{"formula": "ordered Sn0.25Ge0.5Si0.25Te2", "sg": "P-4, tetragonal", "xc": "r2SCAN", "remark": "doubtful: it relaxed to a cell whose proportions differ from the given one's by over 8%", "median energy of optical excitations [eV]": 3.813}
{"formula": "HfV2WO10", "sg": "P4", "case": "at 7.5 GPa", "xc": "PBEsol", "median energy of optical excitations [eV]": 5.497}
{"formula": "ordered CsMg0.5Cd0.5AgS2", "sg": "C222, orthorhombic", "xc": "mBJ", "median energy of optical excitations [eV]": 6.954}
{"formula": "CdNa2Br4", "sg": "Cmmm, orthorhombic", "case": "ε_[001] = -1.5%, uniaxial", "xc": "PBEsol", "median energy of optical excitations [eV]": 7.797, "energy relative to the unstrained structure [meV per atom]": 0.768, "uniaxial tensile stress (negative in compression) [GPa]": -0.488}